Calculated properties

formula; case; method; remark; result
neutral P atom interacting with a neutral In atom in vacuum; lowest state found, referenced to the free atoms; scalar-relativistic r2SCAN; not checked against measurements; "interaction potential at an internuclear distance of 0.25 Å 7877.5 eV; interaction potential at an internuclear distance of 0.3 Å 5248.4 eV; interaction potential at an internuclear distance of 0.35 Å 3641.4 eV; interaction potential at an internuclear distance of 0.4 Å 2557.1 eV; interaction potential at an internuclear distance of 0.45 Å 1841.0 eV; interaction potential at an internuclear distance of 0.5 Å 1360.3 eV"
neutral I atom interacting with a neutral Tl atom in vacuum; lowest state found, referenced to the free atoms; scalar-relativistic ωB97M-V; not checked against measurements; "interaction potential at an internuclear distance of 0.4 Å 9118.4 eV; interaction potential at an internuclear distance of 0.45 Å 6405.4 eV; interaction potential at an internuclear distance of 0.5 Å 4659.8 eV; interaction potential at an internuclear distance of 0.6 Å 2625.1 eV; interaction potential at an internuclear distance of 0.7 Å 1530.2 eV; interaction potential at an internuclear distance of 0.8 Å 932.8 eV"
an isolated pair of neutral S and Rb atoms; lowest electronic state found, relative to the separate atoms; scalar-relativistic ωB97M-V; not checked against measurements; "interaction potential at an internuclear distance of 1.1 Å 81.31 eV; interaction potential at an internuclear distance of 1.2 Å 53.44 eV; interaction potential at an internuclear distance of 1.3 Å 35.26 eV; interaction potential at an internuclear distance of 1.4 Å 23.52 eV; interaction potential at an internuclear distance of 1.5 Å 15.97 eV; interaction potential at an internuclear distance of 1.6 Å 10.81 eV"
neutral Si atom interacting with a neutral Cr atom in vacuum; lowest state found, referenced to the free atoms; scalar-relativistic r2SCAN; not checked against measurements; "interaction potential at an internuclear distance of 1 Å 63.49 eV; interaction potential at an internuclear distance of 1.1 Å 39.53 eV; interaction potential at an internuclear distance of 1.2 Å 24.58 eV; interaction potential at an internuclear distance of 1.3 Å 15.31 eV; interaction potential at an internuclear distance of 1.4 Å 9.401 eV; interaction potential at an internuclear distance of 1.5 Å 5.516 eV"
neutral B atom interacting with a neutral Ba atom in vacuum; lowest state found, referenced to the free atoms; scalar-relativistic Hartree-Fock; not checked against measurements; "interaction potential at an internuclear distance of 0.15 Å 9164.4 eV; interaction potential at an internuclear distance of 0.2 Å 5318.7 eV; interaction potential at an internuclear distance of 0.25 Å 3303.9 eV; interaction potential at an internuclear distance of 0.3 Å 2181.8 eV; interaction potential at an internuclear distance of 0.35 Å 1524.2 eV; interaction potential at an internuclear distance of 0.4 Å 1110.8 eV"
neutral Ne atom interacting with a neutral W atom in vacuum; lowest state found, referenced to the free atoms; scalar-relativistic Hartree-Fock; not checked against measurements; "interaction potential at an internuclear distance of 0.6 Å 589.4 eV; interaction potential at an internuclear distance of 0.7 Å 333.5 eV"
neutral Sn atom interacting with a neutral Ir atom in vacuum; lowest state found, referenced to the free atoms; scalar-relativistic LDA; not checked against measurements; "interaction potential at an internuclear distance of 0.9 Å 471.9 eV; interaction potential at an internuclear distance of 1 Å 296.9 eV"
neutral He atom interacting with a neutral W atom in vacuum; lowest state found, referenced to the free atoms; scalar-relativistic ωB97M-V; "not checked against measurements; lacks spin-orbit coupling, which matters here"; "interaction potential at an internuclear distance of 2 Å 0.603 eV; interaction potential at an internuclear distance of 2.2 Å 0.388 eV; interaction potential at an internuclear distance of 2.4 Å 0.261 eV; interaction potential at an internuclear distance of 2.6 Å 0.177 eV; interaction potential at an internuclear distance of 2.8 Å 0.119 eV; interaction potential at an internuclear distance of 3 Å 0.078 eV"
an isolated pair of neutral Sc and Ta atoms; lowest electronic state found, relative to the separate atoms; scalar-relativistic PBE0; not checked against measurements; "interaction potential at an internuclear distance of 0.3 Å 8666.4 eV; interaction potential at an internuclear distance of 0.35 Å 5776.3 eV; interaction potential at an internuclear distance of 0.4 Å 3951.5 eV; interaction potential at an internuclear distance of 0.45 Å 2754.3 eV; interaction potential at an internuclear distance of 0.5 Å 1968.0 eV; interaction potential at an internuclear distance of 0.6 Å 1076.4 eV"
an isolated pair of neutral Si and V atoms; lowest electronic state found, relative to the separate atoms; scalar-relativistic LDA; not checked against measurements; "interaction potential at an internuclear distance of 1.6 Å 1.126 eV; interaction potential at an internuclear distance of 1.8 Å -1.780 eV; interaction potential at an internuclear distance of 2 Å -2.753 eV"
neutral Xe atom interacting with a neutral Pb atom in vacuum; lowest state found, referenced to the free atoms; scalar-relativistic ωB97M-V; "not checked against measurements; lacks spin-orbit coupling, which matters here"; "interaction potential at an internuclear distance of 1.2 Å 170.5 eV; interaction potential at an internuclear distance of 1.3 Å 115.9 eV; interaction potential at an internuclear distance of 1.4 Å 80.19 eV; interaction potential at an internuclear distance of 1.5 Å 56.23 eV; interaction potential at an internuclear distance of 1.6 Å 39.77 eV; interaction potential at an internuclear distance of 1.8 Å 20.13 eV"
neutral Rb atom interacting with a neutral Sb atom in vacuum; lowest state found, referenced to the free atoms; scalar-relativistic MP2; not checked against measurements; "interaction potential at an internuclear distance of 2.6 Å 0.540 eV; interaction potential at an internuclear distance of 2.8 Å -0.132 eV; interaction potential at an internuclear distance of 3 Å -0.588 eV"
an isolated pair of neutral Ni and Se atoms; lowest electronic state found, relative to the separate atoms; scalar-relativistic r2SCAN; not checked against measurements; interaction potential at an internuclear distance of 2 Å -3.489 eV
neutral Te atom interacting with a neutral Bi atom in vacuum; lowest state found, referenced to the free atoms; scalar-relativistic PBE0; not checked against measurements; "interaction potential at an internuclear distance of 0.4 Å 9203.3 eV; interaction potential at an internuclear distance of 0.45 Å 6482.0 eV; interaction potential at an internuclear distance of 0.5 Å 4726.8 eV; interaction potential at an internuclear distance of 0.6 Å 2667.4 eV; interaction potential at an internuclear distance of 0.7 Å 1559.6 eV; interaction potential at an internuclear distance of 0.8 Å 956.5 eV"
neutral La atom interacting with a neutral Pt atom in vacuum; lowest state found, referenced to the free atoms; scalar-relativistic LDA; "not checked against measurements; lacks spin-orbit coupling, which matters here"; "interaction potential at an internuclear distance of 1.2 Å 119.6 eV; interaction potential at an internuclear distance of 1.3 Å 72.02 eV; interaction potential at an internuclear distance of 1.4 Å 42.15 eV; interaction potential at an internuclear distance of 1.5 Å 23.21 eV; interaction potential at an internuclear distance of 1.6 Å 11.07 eV; interaction potential at an internuclear distance of 1.8 Å -1.559 eV"
neutral Be atom interacting with a neutral Re atom in vacuum; lowest state found, referenced to the free atoms; scalar-relativistic ωB97M-V; not checked against measurements; "interaction potential at an internuclear distance of 0.45 Å 657.6 eV; interaction potential at an internuclear distance of 0.5 Å 480.0 eV; interaction potential at an internuclear distance of 0.6 Å 270.6 eV"
neutral P atom interacting with a neutral Bi atom in vacuum; lowest state found, referenced to the free atoms; scalar-relativistic Hartree-Fock; not checked against measurements; "interaction potential at an internuclear distance of 0.3 Å 7397.3 eV; interaction potential at an internuclear distance of 0.35 Å 5012.3 eV; interaction potential at an internuclear distance of 0.4 Å 3505.7 eV; interaction potential at an internuclear distance of 0.45 Å 2506.8 eV; interaction potential at an internuclear distance of 0.5 Å 1836.0 eV; interaction potential at an internuclear distance of 0.6 Å 1052.0 eV"
an isolated pair of neutral Ti and Nb atoms; lowest electronic state found, relative to the separate atoms; scalar-relativistic LDA; not checked against measurements; "interaction potential at an internuclear distance of 0.6 Å 871.2 eV; interaction potential at an internuclear distance of 0.7 Å 514.1 eV; interaction potential at an internuclear distance of 0.8 Å 297.5 eV; interaction potential at an internuclear distance of 0.9 Å 173.7 eV; interaction potential at an internuclear distance of 1 Å 104.0 eV; interaction potential at an internuclear distance of 1.1 Å 61.15 eV"
neutral Ba atom interacting with a neutral Ta atom in vacuum; lowest state found, referenced to the free atoms; scalar-relativistic CCSD(T); "not checked against measurements; lacks spin-orbit coupling, which matters here; less sure, as one determinant describes the pair poorly"; "interaction potential at an internuclear distance of 2 Å 4.114 eV; interaction potential at an internuclear distance of 2.2 Å 1.215 eV; interaction potential at an internuclear distance of 2.4 Å 0.129 eV"
isolated Cu⁰–Cu⁰ atom pair; lowest state found, referenced to the free atoms; scalar-relativistic Hartree-Fock; not checked against measurements; "interaction potential at an internuclear distance of 0.25 Å 8797.0 eV; interaction potential at an internuclear distance of 0.3 Å 5706.0 eV; interaction potential at an internuclear distance of 0.35 Å 3908.8 eV; interaction potential at an internuclear distance of 0.4 Å 2622.6 eV; interaction potential at an internuclear distance of 0.45 Å 1795.4 eV; interaction potential at an internuclear distance of 0.5 Å 1264.2 eV"
neutral Sc atom interacting with a neutral Cs atom in vacuum; lowest state found, referenced to the free atoms; scalar-relativistic LDA; not checked against measurements; "interaction potential at an internuclear distance of 0.25 Å 11556.2 eV; interaction potential at an internuclear distance of 0.3 Å 7434.5 eV; interaction potential at an internuclear distance of 0.35 Å 5021.4 eV; interaction potential at an internuclear distance of 0.4 Å 3536.9 eV; interaction potential at an internuclear distance of 0.45 Å 2579.0 eV; interaction potential at an internuclear distance of 0.5 Å 1910.8 eV"
an isolated pair of neutral V and Te atoms; lowest electronic state found, relative to the separate atoms; scalar-relativistic LDA; not checked against measurements; "interaction potential at an internuclear distance of 1.3 Å 46.17 eV; interaction potential at an internuclear distance of 1.4 Å 29.38 eV; interaction potential at an internuclear distance of 1.5 Å 18.17 eV; interaction potential at an internuclear distance of 1.6 Å 10.35 eV; interaction potential at an internuclear distance of 1.8 Å 1.282 eV; interaction potential at an internuclear distance of 2 Å -2.717 eV"
neutral Fe atom interacting with a neutral Kr atom in vacuum; lowest state found, referenced to the free atoms; scalar-relativistic LDA; not checked against measurements; "interaction potential at an internuclear distance of 0.25 Å 9641.5 eV; interaction potential at an internuclear distance of 0.3 Å 6361.2 eV; interaction potential at an internuclear distance of 0.35 Å 4266.9 eV; interaction potential at an internuclear distance of 0.4 Å 2911.8 eV; interaction potential at an internuclear distance of 0.45 Å 2065.9 eV; interaction potential at an internuclear distance of 0.5 Å 1514.2 eV"
an isolated pair of neutral Mn and Cu atoms; lowest electronic state found, relative to the separate atoms; scalar-relativistic Hartree-Fock; not checked against measurements; "interaction potential at an internuclear distance of 1.2 Å 36.69 eV; interaction potential at an internuclear distance of 1.3 Å 24.20 eV; interaction potential at an internuclear distance of 1.4 Å 16.10 eV; interaction potential at an internuclear distance of 1.5 Å 10.90 eV; interaction potential at an internuclear distance of 1.6 Å 7.463 eV; interaction potential at an internuclear distance of 1.8 Å 3.498 eV"
neutral P atom interacting with a neutral Os atom in vacuum; lowest state found, referenced to the free atoms; scalar-relativistic r2SCAN; not checked against measurements; "interaction potential at an internuclear distance of 0.25 Å 10550.1 eV; interaction potential at an internuclear distance of 0.3 Å 6731.3 eV; interaction potential at an internuclear distance of 0.35 Å 4512.0 eV; interaction potential at an internuclear distance of 0.4 Å 3133.6 eV; interaction potential at an internuclear distance of 0.45 Å 2218.7 eV; interaction potential at an internuclear distance of 0.5 Å 1596.8 eV"
neutral I atom interacting with a neutral Ba atom in vacuum; lowest state found, referenced to the free atoms; scalar-relativistic PBE0; not checked against measurements; "interaction potential at an internuclear distance of 0.35 Å 10468.7 eV; interaction potential at an internuclear distance of 0.4 Å 7275.4 eV; interaction potential at an internuclear distance of 0.45 Å 5209.5 eV; interaction potential at an internuclear distance of 0.5 Å 3807.7 eV; interaction potential at an internuclear distance of 0.6 Å 2094.0 eV; interaction potential at an internuclear distance of 0.7 Å 1269.6 eV"
neutral Pd atom interacting with a neutral Tl atom in vacuum; lowest state found, referenced to the free atoms; scalar-relativistic LDA; not checked against measurements; "interaction potential at an internuclear distance of 0.4 Å 8259.0 eV; interaction potential at an internuclear distance of 0.45 Å 5760.2 eV; interaction potential at an internuclear distance of 0.5 Å 4145.0 eV; interaction potential at an internuclear distance of 0.6 Å 2301.8 eV; interaction potential at an internuclear distance of 0.7 Å 1327.3 eV; interaction potential at an internuclear distance of 0.8 Å 782.9 eV"
an isolated pair of neutral Li and Na atoms; lowest electronic state found, relative to the separate atoms; scalar-relativistic Hartree-Fock; not checked against measurements; "interaction potential at an internuclear distance of 0.6 Å 80.66 eV; interaction potential at an internuclear distance of 0.7 Å 48.96 eV; interaction potential at an internuclear distance of 0.8 Å 30.31 eV; interaction potential at an internuclear distance of 0.9 Å 19.37 eV; interaction potential at an internuclear distance of 1 Å 12.89 eV; interaction potential at an internuclear distance of 1.1 Å 8.999 eV"
neutral F atom interacting with a neutral Hg atom in vacuum; lowest state found, referenced to the free atoms; scalar-relativistic Hartree-Fock; not checked against measurements; "interaction potential at an internuclear distance of 0.25 Å 6961.5 eV; interaction potential at an internuclear distance of 0.3 Å 4475.3 eV; interaction potential at an internuclear distance of 0.35 Å 3007.6 eV; interaction potential at an internuclear distance of 0.4 Å 2103.7 eV; interaction potential at an internuclear distance of 0.45 Å 1512.3 eV; interaction potential at an internuclear distance of 0.5 Å 1104.7 eV"
neutral Na atom interacting with a neutral Te atom in vacuum; lowest state found, referenced to the free atoms; scalar-relativistic LDA; not checked against measurements; "interaction potential at an internuclear distance of 0.7 Å 391.5 eV; interaction potential at an internuclear distance of 0.8 Å 246.6 eV; interaction potential at an internuclear distance of 0.9 Å 153.2 eV; interaction potential at an internuclear distance of 1 Å 95.77 eV; interaction potential at an internuclear distance of 1.1 Å 61.06 eV; interaction potential at an internuclear distance of 1.2 Å 39.86 eV"
neutral Cl atom interacting with a neutral Zr atom in vacuum; lowest state found, referenced to the free atoms; scalar-relativistic r2SCAN; not checked against measurements; "interaction potential at an internuclear distance of 0.6 Å 727.8 eV; interaction potential at an internuclear distance of 0.7 Å 454.0 eV; interaction potential at an internuclear distance of 0.8 Å 293.2 eV"
neutral Li atom interacting with a neutral Te atom in vacuum; lowest state found, referenced to the free atoms; scalar-relativistic CCSD(T); not checked against measurements; "interaction potential at an internuclear distance of 1.4 Å 7.531 eV; interaction potential at an internuclear distance of 1.5 Å 4.711 eV; interaction potential at an internuclear distance of 1.6 Å 2.648 eV; interaction potential at an internuclear distance of 1.8 Å 0.090 eV; interaction potential at an internuclear distance of 2 Å -1.492 eV"